DFT results

Calculations on Au₂Rb₄HCl (P2/m) with r2SCAN yield a highest zone-center phonon frequency of the computed cell of 447.5 cm^-1. With MACE-MPA-0 (machine-learned potential), we obtain for Zn₂GaFe₃ (P6/mmm) (in the unit cell of Fe₃GaSn₂) a highest zone-center phonon frequency of the computed cell of 214.6 cm^-1.